First-principles data

With PBEsol+DMFT, we obtain for a neutral Co vacancy (site 3 of 5) in LaHfCo10 [Pmmm] (24-atom cell) a largest lasting moment of a d shell in the paramagnet of 0.958 μB and a largest instantaneous moment of a d shell of 1.670 μB.
With N12-SX, we obtain for MgHg4SeTe4 [Imm2] a calculated smallest direct gap of 0.250 eV.
With DFT-PBEsol, we obtain for SrLaAsS [R3m, #160] a volume of 27.9 Å³ per atom.
Calculations on the (11-20) surface of Sr2CuO2Br [R-3m] (8.0 Å film) with DFT-r2SCAN yield an electron affinity of 1.38 eV.
With PBE0-1/3, we obtain for an As substitutional on Se in MgCd2SSe2 [Imm2, #44] (1 in 10) a calculated widest gap near the Fermi level of 2.195 eV, a calculated gap between filled and empty levels of 2.195 eV, a net spin moment of the cell of 1 μB and a largest spin moment on one atom of 0.407 μB.
Calculations on PtBiS [P213] with DFT-PBEsol (remark: without LO-TO splitting) yield a highest zone-center phonon of 264 cm⁻¹.
With PET-OMAD-S (machine-learned potential), we obtain for an Y substitutional on Nb in A15 Nb3Sn [Pm-3n, #223] (1 in 24) a substitution energy of 0.64 eV.
Calculations on a La substitutional on vanadium in VRh3 [Pm-3m, #221] (1 in 8) with OFR2 (remark: doubtful: it includes the strain energy of another functional's geometry) yield a substitution energy of 0.84 eV.
Calculations on a (110)-oriented Co4Zn surface [I4/m, #87] (7.8 Å film) with DFT-HSE06 (remark: doubtful: it includes the strain energy of another functional's geometry) yield a surface energy of 1.92 J/m².
Calculations on a thin film exposing the (100) face of V2MnPd8 (about 13 Å thick (on the ordered crystal's own axes), with Ag for the outermost Pd) with DFT-HSE06 yield a magnetic moment of 0.90 μB per atom.
With DFT-r2SCAN, we obtain for a P substitutional on C (next to 6 Zr) in YZr3C2S2 [P3m1, #156] (1 in 8) a lattice constant a of 3.523 Å, a lattice constant c of 12.43 Å, a mean distance from the doped site to its 6 nearest neighbours of 2.524 Å and a change in volume per atom of 2.481 %.
With DFT-r2SCAN, we obtain for a Cu substitutional on Mg in MgTaPd6 [P4/mmm, #123] (1 in 4) a substitution energy of 1.80 eV.